| Crystal | Space group | Method | Net magnetic moment [μB/atom] |
|---|---|---|---|
| In4Ti3Br12 | Cm | r²SCAN+U+rVV10 | 0.00 |
| Mn3NiAl4 | P4/mmm | r2SCAN | 0.37 |
| LiO3 | Imm2 | r2SCAN | 0.00 |
| Na4Mn2O5 | Fddd | r²SCAN+U | 0.00 |
| YFe3Ge2 | P63/mmc | r2SCAN | 0.00 |
| Ag2CuFeO4 | P2/m | r²SCAN+U | 0.00 |
| C14H26Cl8Cu2N4O2 | P-1 | r²SCAN+rVV10 | 0.00 |
| Cs2K2RuO4 | C2/m | r2SCAN | 0.00 |
| AmSn(PO4)2 | C2/m | r2SCAN | 0.58 |
| CsPuSnCl6 | C2 | r²SCAN+rVV10 | 0.56 |
| TaNi2Ru | P4/mmm | r2SCAN | 0.14 |
| Ra3TcO6 | C2/m | r2SCAN | 0.00 |
| CoRh6Pt | P4/mmm | r2SCAN | 0.00 |
| K2Rh2NpS6 | C2/m | r2SCAN | 0.00 |
| CdRuTeO6 | P-31c | r2SCAN | 0.00 |
| LaNiTeO6 | C2 | r²SCAN+U | 0.11 |
| Co3Ga | P63/mmc | r2SCAN | 1.25 |
| Ta2V4C3As3 | C2/c | r2SCAN | 0.00 |
| WPO5 | P212121 | r²SCAN+U | 0.14 |
| CaTi3(BO3)4 | C2 | r²SCAN+U | 0.00 |
| YbPt2B | P6222 | r2SCAN | 0.04 |
| Sc5CoRu4 | P4/mmm | r2SCAN | 0.04 |
| Sr2La3Co4FeO15 | R3m | r²SCAN+U | 0.44 |
| La3Ga4AmO12 | Pm | r2SCAN | 0.30 |